First-principles data

Compound & Space group & Functional & Result \\
\hline
Sr(ClO$_{4}$)$_{2}$·4H$_{2}$O & #2 & r²SCAN+rVV10 & m$_{h}$* (5° from b) 12 m₀; effective hole mass along a direction tilted 16° from the normal to the b–c plane 34 m₀; hole effective mass at 14° from the normal to the ab plane 45 m₀ \\
C$_{11}$H$_{16}$ClNO$_{3}$ & #2 & r²SCAN+rVV10 & hole effective mass at 5 degrees from the crystallographic a direction 2.4 m₀; effective mass of holes at 17° to the ac-plane normal 14 m₀ \\
InCu$_{2}$BSe$_{4}$ & #82 & DFT (r2SCAN) & effective mass of holes in the a–b plane 1.1 m₀; effective hole mass along the crystallographic c axis 0.93 m₀ \\
C$_{8}$H$_{9}$ClN$_{4}$O & #2 & r²SCAN+rVV10 & hole effective mass m$_{h}$* at 12° to the [011] axis 4.3 m₀; effective hole mass m$_{h}$ parallel to [01$\bar{1}$] 8.6 m₀; effective hole mass along a direction tilted 7° from the normal to the b–c plane 34 m₀ \\
tantalum niobium vanadium oxide (TaNb$_{3}$V$_{4}$O$_{20}$) & #6 & DFT (r2SCAN) & hole effective mass along the b axis 1.3 m₀; hole effective mass along [100] 3.8 m₀; effective hole mass along the crystallographic c axis 22 m₀ \\
MnFe3V2(PO4)6 & P1 & r²SCAN+U & hole effective mass m$_{h}$* at 3° to the [1$\bar{1}$$\bar{1}$] axis 9.5 m₀; hole effective mass m$_{h}$* at 8° to the [11$\bar{1}$] axis 35 m₀ \\
copper tantalum fluoride (CuTaF$_{6}$) & #148 & DFT (r2SCAN) & effective mass of holes in the a–b plane 7.0 m₀; effective hole mass along the crystallographic c axis 6.0 m₀ \\
SmCsGeSe$_{4}$ & #19 & r²SCAN+rVV10 & hole effective mass along the b axis 0.29 m₀; hole effective mass along [100] 3.1 m₀; effective hole mass along the crystallographic c axis 11 m₀ \\
Sc2Pt2SbAs & Pm & DFT (r2SCAN) & hole effective mass along the b axis 0.29 m₀; hole effective mass at 17° from the normal to the ab plane 0.33 m₀; hole effective mass at 17 degrees from the crystallographic a direction 0.37 m₀ \\
thallium cadmium bromide (Tl$_{2}$CdBr$_{8}$) & #12 & r²SCAN+rVV10 & hole effective mass along the b axis 0.71 m₀; hole effective mass m$_{h}$* at 24° to the [101] axis 7.8 m₀; hole effective mass m$_{h}$* at 16° to the [10$\bar{1}$] axis 8.7 m₀ \\
sodium thorium neptunium nitride (Na$_{3}$Th$_{2}$NpN$_{6}$) & #12 & DFT (r2SCAN) & hole effective mass along the b axis 0.85 m₀; hole effective mass along [100] 0.97 m₀ \\
Na$_{6}$P$_{4}$O$_{10}$·4H$_{2}$O & #2 & DFT (r2SCAN) & hole effective mass at 2° from the c axis 2.6 m₀; hole effective mass m$_{h}$* at 17° to the [110] axis 13 m₀ \\
thallium lead telluride (Tl$_{2}$PbTe$_{2}$) & #166 & r²SCAN+rVV10 & effective mass of holes in the a–b plane 0.10 m₀; effective hole mass along the crystallographic c axis 0.66 m₀ \\
La3(BO3)S3 & P-1 & DFT (r2SCAN) & hole effective mass m$_{h}$* at 9° to the [101] axis 0.68 m₀; hole effective mass at 25 degrees from the crystallographic a direction 1.7 m₀; m$_{h}$* (9° from b) 4.0 m₀ \\
CsK2PtO2 & Pnnm & r²SCAN+rVV10 & hole effective mass along [100] 7.8 m₀; hole effective mass along the b axis 12 m₀; effective hole mass along the crystallographic c axis 12 m₀ \\
KMnNpO6 & P312 & DFT (r2SCAN) & effective mass of holes in the a–b plane 5.1 m₀ \\
CsAgTeF6 & P1 & DFT (r2SCAN) & effective hole mass m$_{h}$ parallel to [011] 5.1 m₀; m$_{h}$* normal to the bc plane 30 m₀ \\
CmSbO$_{4}$ & #14 & DFT (r2SCAN) & hole effective mass along the b axis 10 m₀; hole effective mass at 8 degrees from the crystallographic a direction 24 m₀ \\
strontium calcium cadmium oxide (SrCaCd$_{2}$O$_{4}$) & #65 & DFT (r2SCAN) & hole effective mass along the b axis 0.49 m₀; effective hole mass along the crystallographic c axis 1.8 m₀; hole effective mass along [100] 1.8 m₀ \\
Sr5SiSb2 & Pnma & r²SCAN+rVV10 & hole effective mass along [100] 0.74 m₀; effective hole mass along the crystallographic c axis 2.7 m₀; hole effective mass along the b axis 3.2 m₀ \\
post-aragonite BaCO$_{3}$ & - & DFT (r2SCAN) & effective hole mass along the crystallographic c axis 1.3 m₀; hole effective mass along the b axis 2.3 m₀; hole effective mass along [100] 18 m₀ \\
PbCl2-type BaBrCl & #62 & r²SCAN+rVV10 & hole effective mass along the b axis 1.8 m₀; hole effective mass along [100] 2.5 m₀; effective hole mass along the crystallographic c axis 5.2 m₀ \\
Ni$_{2}$P$_{3}$O$_{10}$ & #11 & r²SCAN+U & hole effective mass along the b axis 3.1 m₀; hole effective mass at 19° from the c axis 37 m₀ \\
Ca$_{2}$Sb$_{2}$O$_{2}$Se$_{3}$ & #12 & DFT (r2SCAN) & effective hole mass along a direction tilted 16° from the normal to the b–c plane 0.13 m₀; hole effective mass along the b axis 0.37 m₀; hole effective mass at 16° from the c axis 1.4 m₀ \\
cesium potassium vanadium bromide (Cs$_{3}$KV$_{2}$Br$_{9}$) & #12 & r²SCAN+U+rVV10 & hole effective mass m$_{h}$* at 12° to the [101] axis 6.6 m₀; hole effective mass along the b axis 41 m₀; hole effective mass m$_{h}$* at 6° to the [10$\bar{1}$] axis 44 m₀ \\
barium gallium fluoride (BaGaF$_{5}$) & #4 & DFT (r2SCAN) & hole effective mass m$_{h}$* at 7° to the [10$\bar{1}$] axis 8.1 m₀; hole effective mass along the b axis 16 m₀ \\
C$_{26}$H$_{24}$CuF$_{2}$N$_{4}$O$_{8}$ & #2 & r²SCAN+rVV10 & m$_{h}$* (12° from b) 35 m₀ \\
NaLi$_{2}$SbCl$_{6}$ & R3, No. 146 & DFT (r2SCAN) & effective mass of holes in the a–b plane 4.4 m₀ \\
ordered Mg$_{0.5}$Zn$_{0.5}$S & #122 & DFT (r2SCAN) & effective mass of holes in the a–b plane 1.2 m₀; effective hole mass along the crystallographic c axis 1.1 m₀ \\
LaMg3Sb3 & R-3 & r²SCAN+rVV10 & effective mass of holes in the a–b plane 0.84 m₀; effective hole mass along the crystallographic c axis 0.18 m₀ \\
PtSrGeO$_{5}$ & #15 & DFT (r2SCAN) & effective hole mass along the crystallographic c axis 0.68 m₀; hole effective mass along the b axis 8.4 m₀; m$_{h}$* normal to the bc plane 14 m₀ \\
Sc$_{3}$AsO$_{7}$ & #20 & DFT (r2SCAN) & hole effective mass along [100] 0.85 m₀; effective hole mass along the crystallographic c axis 2.1 m₀; hole effective mass along the b axis 2.7 m₀ \\